First-principles data

| Formula | Case | Functional | Result |
|---|---|---|---|
| aqueous [Cu(C2H7NO)2(H2O)2]²⁺ | octahedral, doublet, ligand bound by 2 alcohol OH and 2 amine N, protonated at coordinated alcohol O ×2; ligand, in any protonation state: ethanolamine | B3LYP-D4/C-PCM with 12 explicit outer waters | average distance from copper to the coordinated amino nitrogen 2.010 angstrom; mean bond length from Cu to the ligand's alcohol OH 2.265 Å; mean Cu–O(water) bond distance 2.232 angstrom; number of solute–H···OH₂ hydrogen bonds to the outer waters 9; number of H-bonds accepted from outer-shell waters 2 |
| [Cu(C2H8N2)2(H2O)]²⁺ complex in water | square pyramidal, doublet, ligand bound by 4 amine N; ligand, in any protonation state: ethylenediamine | B3LYP-D4/C-PCM with 12 explicit outer waters | average distance from copper to the coordinated amino nitrogen 2.045 angstrom; mean Cu–O(water) bond distance 2.382 angstrom; number of solute–H···OH₂ hydrogen bonds to the outer waters 9; number of H-bonds accepted from outer-shell waters 1 |
| [Cu(C6H15NO3)(H2O)]⁺(aq) | roughly tetrahedral, singlet, ligand bound by 2 alcohol OH and 1 amine N, protonated at alcohol O and coordinated alcohol O ×2; ligand, in any protonation state: triethanolamine | B3LYP-D4/C-PCM with 12 explicit outer waters | average distance from copper to the coordinated amino nitrogen 2.078 angstrom; mean bond length from Cu to the ligand's alcohol OH 2.358 Å; mean Cu–O(water) bond distance 2.032 angstrom; number of solute–H···OH₂ hydrogen bonds to the outer waters 5; number of H-bonds accepted from outer-shell waters 4 |